Computed values

FePtCu2 (P4mm), cell parameters taken from FeNiCu2
functional: PBEsol+DMFT
largest lasting moment of a d shell in the paramagnet: 2.053 μB
largest instantaneous moment of a d shell: 2.475 μB